First-principles data

individual copper atom adsorbed on the (111) surface of rhodium under an equibiaxial compressive strain of 1.5%
functional: PBEsol
closest Rh separation at the energetically most favourable adsorption site: 2.47 Å
adatom height at the lowest-energy site, relative to the outermost atom of the clean surface: 1.93 Å
net atomic charge from Bader analysis at the most stable site: 0.19 e
unsigned Hirshfeld spin moment of the adatom in its ground-state adsorption site: 0.00 μ_B
energy in the hcp hollow less that in the fcc hollow: 0.027 eV